DFT results

Zr3Co2Ga3 (#63)
functional: r²SCAN
nearest neighbours (Co–Ga): 2.36 Å
nearest neighbours (Zr–Co): 2.74 Å

LaYRu (#189)
functional: r²SCAN
nearest neighbours (Y–Ru): 2.91 Å
nearest neighbours (La–Ru): 3.19 Å